DFT results

Crystal, Symmetry, Case, Theory, ε_⊥ (normal to the (11-20) plane) [%]
rhombohedral ZnGa4P4S, R3m, +1% biaxial strain in the (11-20) plane, DFT-r2SCAN, -0.513
trigonal AgAlS2 (silver aluminium sulfide), P3m1, -1.6% biaxial strain in the (11-20) plane, DFT-HSE06, 1.327
Ga2Al2AsSb3, P3m1, -2% biaxial strain in the (11-20) plane, DFT-r2SCAN, 1.341
niobium gallium carbide MAX phase, -, -1.2% biaxial strain in the (11-20) plane, DFT-r2SCAN, 0.942
2H-aluminum nitride, -, -0.8% biaxial strain in the (11-20) plane, DFT-r2SCAN, 0.501
RbPtO6I, P312, -1.6% biaxial strain in the (11-20) plane, DFT-r2SCAN, 1.084
hexagonal MoP (molybdenum phosphide), P-6m2, -3% biaxial strain in the (11-20) plane, DFT-r2SCAN, 2.667
hexagonal MnCuGa, P6_3/mmc, +2.4% biaxial strain in the (11-20) plane, DFT-r2SCAN, -1.429
CoCuIn3, P3m1, +3% biaxial strain in the (11-20) plane, DFT-r2SCAN, -2.520
rhombohedral SrNiF6, R-3m, -1.5% biaxial strain in the (11-20) plane, DFT-r2SCAN, 1.420
trigonal BaMgCu2P2, P-3m1, -0.5% biaxial strain in the (11-20) plane, DFT-r2SCAN, 0.271
ScZrN, P-6m2, +0.75% biaxial strain in the (11-20) plane, DFT-r2SCAN, -0.308
hexagonal BaSi2 (barium disilicide), P6/mmm, -1% biaxial strain in the (11-20) plane, DFT-r2SCAN, 1.554
wurtzite gallium arsenide, P6_3mc, -1.5% biaxial strain in the (11-20) plane, DFT-HSE06, 0.865
Zr6PtSb2, P-62m, +1.2% biaxial strain in the (11-20) plane, DFT-r2SCAN, -0.973
hexagonal Co3N (tricobalt nitride), P6_322, -1.5% biaxial strain in the (11-20) plane, DFT-PBEsol, 1.552
trigonal MgAgCl3, P-31m, -1.2% biaxial strain in the (11-20) plane, DFT-r2SCAN, 0.908
Mg2Hg2S3Se, R3m, -2% biaxial strain in the (11-20) plane, DFT-HSE06, 1.941
hexagonal magnesium boron nitride, -, +0.5% biaxial strain in the (11-20) plane, DFT-HSE06, -0.432
rhombohedral Hg4Zn3Se2Te5, R3m, +1.6% biaxial strain in the (11-20) plane, DFT-r2SCAN, -1.428
trigonal MgCdSnS3, P3m1, +0.5% biaxial strain in the (11-20) plane, DFT-HSE06, -0.432
hexagonal CrSnO2, P6_3/mmc, +1.5% biaxial strain in the (11-20) plane, DFT-r2SCAN, -1.085
trigonal CdZn2S3, P3m1, +2.4% biaxial strain in the (11-20) plane, DFT-PBEsol, -1.930
wurtzite beryllium selenide, -, -1.5% biaxial strain in the (11-20) plane, DFT-r2SCAN, 0.788
h-BN-type magnesium oxide, -, +0.75% biaxial strain in the (11-20) plane, DFT-r2SCAN, -0.794
trigonal Mg2Cd2SSe3, P3m1, +1% biaxial strain in the (11-20) plane, DFT-r2SCAN, -1.037
rhombohedral InGa3As2Sb2, R3m, -1.5% biaxial strain in the (11-20) plane, DFT-r2SCAN, 1.016
hexagonal LiO, P63/mmc, -1% biaxial strain in the (11-20) plane, DFT-r2SCAN, 0.410
LiNbO3-type zinc metastannate, -, +3% biaxial strain in the (11-20) plane, DFT-r2SCAN, -2.536
In2Ga3P3As2, R3m, +0.5% biaxial strain in the (11-20) plane, DFT-r2SCAN, -0.292
trigonal Zr3C2, P-3m1, +0.75% biaxial strain in the (11-20) plane, DFT-r2SCAN, -0.358
wurtzite GaN, P63mc, +2% biaxial strain in the (11-20) plane, DFT-r2SCAN, -1.124